Calculated properties

Crystal; Functional; Remark; Dissociation enthalpy at 298 K [kJ mol⁻¹]; Reaction entropy at 298 K and 1 bar [J/(mol K)]
gas-phase reaction [Cu(OiPr)]2 → 2 Cu(OiPr); PBE0-D3(BJ); not checked against measurements; 219.0; 186